{"compound": "AmFeI₆", "space_group": "C2/m", "method": "r²SCAN+U+rVV10", "sizes of spin moments (with spin-orbit coupling, Fe) [μB]": 3.66, "sizes of spin moments (with spin-orbit coupling, Am) [μB]": 5.62, "sizes of spin moments (with spin-orbit coupling, I) [μB]": 0.13, "net spin moment (with spin-orbit coupling) [μB per formula unit]": 1.09}
{"compound": "F₃FrMn", "space_group": "Pm-3m", "method": "r²SCAN+U", "sizes of spin moments (with spin-orbit coupling, Mn) [μB]": 4.33}
{"compound": "Na5EuTaAs4", "space_group": "Cc", "method": "r²SCAN+rVV10", "sizes of spin moments (with spin-orbit coupling, Eu) [μB]": 6.77, "net spin moment (with spin-orbit coupling) [μB per formula unit]": 6.98}
{"compound": "Co₃TaTi₂", "space_group": "P4/mmm", "method": "DFT (r2SCAN)", "sizes of spin moments (with spin-orbit coupling, Ti) [μB]": 0.23, "sizes of spin moments (with spin-orbit coupling, Ta) [μB]": 0.17, "net spin moment (with spin-orbit coupling) [μB per formula unit]": 3.69}